Computed values

surface reaction CH2C(CH2)CHO* + O* ⟶ CH2C(CH2)CO* + OH* on the Ru(0001) slab | optB88-vdW//rev-vdW-DF2 (remark: the same calculation in rev-vdW-DF2 missed its lab check) | E_a relative to separately adsorbed reactants 1.66 eV